DFT results

CH₂C* → CHC* + H* on the Al-terminated θ-CuAl₂(001) surface | harmonic transition-state theory on rev-vdW-DF2 (remark: this method missed its lab check on barriers) | log10(k_f/s⁻¹) at 200 °C -0.3 | log10(k_f/s⁻¹) at 300 °C 2.0 | log10(k_f/s⁻¹) at 400 °C 3.7
the reaction Rh(C2H4)2(Cp)* → Rh(C2H4)(Cp)* + C2H4* on Rh(111) precovered with 10.2 O per nm², 1.57 nm² cell | harmonic transition-state theory on RPBE//rev-vdW-DF2 (remark: includes a transfer of charge that depends on the cell, and is probably overstated; may be too fast, as any rise to the separated fragments isn't counted; the reactant is unbound in this method, so this means little) | log10(k_f/s⁻¹) at 200 °C 8.6 | log10(k_f/s⁻¹) at 300 °C 9.5 | log10(k_f/s⁻¹) at 400 °C 10.1
reaction MoH2Cp2* → MoH2(cyclo[CCHCHCHCH])(Cp)* + H* on Mo(110) precovered with 4.6 H per nm², periodic surface cell of 1.75 square nanometres | harmonic transition-state theory on optB88-vdW//rev-vdW-DF2 (remark: the same calculation in rev-vdW-DF2 missed its lab check on clean surfaces' barriers; may be too fast, as any rise to the separated fragments isn't counted) | log10(k_f/s⁻¹) at 200 °C 4.0 | log10(k_f/s⁻¹) at 300 °C 5.6 | log10(k_f/s⁻¹) at 400 °C 6.7 | log10(reaction probability per collision from the gas) at 300 °C, site blocking by the layer ignored 0.0
reaction H2* + F* → HF* + H* on Si-terminated C49-TiSi2(021) (axes a < c < b) | harmonic transition-state theory on optB88-vdW//rev-vdW-DF2 (remark: the same calculation in rev-vdW-DF2 missed its lab check on barriers) | log10(k_f/s⁻¹) at 200 °C, per site at unit coverages -3.9 | log10(k_f/s⁻¹) at 300 °C, per site at unit coverages -1.6 | log10(k_f/s⁻¹) at 400 °C, per site at unit coverages 0.0 | log10 of the reverse rate coefficient in s⁻¹ per surface site at 300 °C, for unit coverages of the reacting species 8.2